Simulation summary

titanium interstitial in amorphous HfSiO₄, charge state q = +3, arithmetic mean over cells | r2SCAN+rVV10 on r2SCAN geometries (remark: not checked against measurements; a learned potential made the glass) | Em (10 Å, from lowest-energy site): 2.38 eV
CH₃OH* → CH₃O* + H* on the Sc/Si-terminated ScSi(010) surface (lattice constants c < a < b) | optB88-vdW//rev-vdW-DF2 (remark: not checked against measurements) | ΔE_rxn (species adsorbed separately): -1.41 eV
the gas-phase dissociative ionization e⁻ + MnCp(CO)(NH3) → MnCp(NH3)⁺ + CO + 2 e⁻ | B2GP-PLYP-D3(BJ)//ωB97X-D3(BJ) (remark: not checked against measurements; a ground state's spin is unsure; spin-contaminated) | thermochemical threshold at 0 K: 5.32 eV
tetragonal strontium titanium oxide in I4/mcm, #140, Zn_{Ti} defect, charge -1, spin 1/2, about C1 symmetry, nucleus: Zn with 6 O at 2.04 to 2.15 Å, part of the defect, 2.15 Å from the atom with the most spin | r2SCAN on HSE06 geometries (remark: this charge is never the stable one; some of the distortion may be the host's own; the isotropic part lacks core polarization) | isotropic hyperfine coupling constant of ⁶⁷Zn: -11.8 MHz | ⁶⁷Zn anisotropic hyperfine constant b (A∥ = a + 2b): 4.24 MHz